Compound  Symmetry  Method  Remark  Result
rock-salt AlN  -  HSE06  -  hole mass (harmonic mean over directions) 0.563 m_e
ordered Cd0.4Hg0.4Zn0.2Se0.4S0.6  Cm  r2SCAN  -  hole mass (harmonic mean over directions) 0.195 m_e; energy of mixing from Cd2Hg2ZnS5 and Cd2Hg2ZnSe5 in the Cm structure -1.450 meV/atom
Sn3PbS4  Pm  rev-vdW-DF2  -  hole mass (harmonic mean over directions) 0.173 m_e
Ge2SnCl7F  Cm  r²SCAN+rVV10  -  hole mass (harmonic mean over directions) 1.044 m_e; energy of mixing from Ge2SnF8 and Ge2SnCl8 in the C2/m structure 12.83 meV/atom
BiHg6Ag2SbO12  R-3  PBEsol  doubtful: the gap is so narrow that the bands may be inverted  hole mass (harmonic mean over directions) 1.512 m_e
Ag4In4Se3S5  P1  PBEsol  doubtful: the gap is so narrow that the bands may be inverted  hole mass (harmonic mean over directions) 0.133 m_e
Pd4Ti3Sb4  I-42m  PBEsol  -  hole mass (harmonic mean over directions) 0.801 m_e
ZrAl4SiO10  Amm2  HSE06  -  hole mass (harmonic mean over directions) 1.234 m_e
Al2GeS  I-42d  EV93  -  hole mass (harmonic mean over directions) 0.595 m_e
IrGeSe  P21  rev-vdW-DF2  doubtful  hole mass (harmonic mean over directions) 0.691 m_e
Mg2SnGeN4  Pc  r²SCAN+rVV10  -  hole mass (harmonic mean over directions) 0.555 m_e
GaBaLiP2  C2/m  GAM  -  hole mass (harmonic mean over directions) 0.370 m_e